formula, symmetry, method, result
calcium chromium oxide (CaCrO3), Pnma, HSE06 hybrid DFT, net magnetic moment 0.00 μB/atom
Na3La2(BO3)3, C2, r2SCAN meta-GGA, calculated least direct gap 4.50 eV